{"compound": "interstitial F in amorphous In-Zn oxide (In:Zn = 1:2)", "method": "HSE06 hybrid DFT", "remark": "a learned potential made the glass; not checked against measurements; a lower hop is often missed; one hop doesn't show how mobile it is", "standard deviation over sites of the lowest single-hop barrier (charge -1, F moves to another place) [eV]": 0.39}
{"compound": "a-InGaZnO (In:Ga:Zn = 2:1:1) with one O atom replaced by Cl", "method": "r2SCAN meta-GGA", "remark": "a learned potential made the glass; not checked against measurements; a lower hop is often missed; one hop doesn't show how mobile it is", "standard deviation over sites of the lowest single-hop barrier (charge +1, Cl moves to another place) [eV]": 0.65}
{"compound": "a-InGaZnO (In:Ga:Zn = 3:1:2) with one O atom replaced by F", "method": "HSE06 (relaxed in HSE06)", "remark": "a learned potential made the glass; not checked against measurements; a lower hop is often missed; one hop doesn't show how mobile it is; the sites that gave a value needn't be typical", "standard deviation over sites of the lowest single-hop barrier (charge +1, F moves to another place) [eV]": 0.53}
{"compound": "O interstitial in amorphous InGaZnO4 (cooling rate 3 K/ps)", "method": "HSE06 hybrid DFT", "remark": "a learned potential made the glass; not checked against measurements; it may sooner change its charge at most sites; a lower hop is often missed", "standard deviation over sites of the lowest single-hop barrier (charge 0, the O-O bond passes to another pair of O) [eV]": 0.26}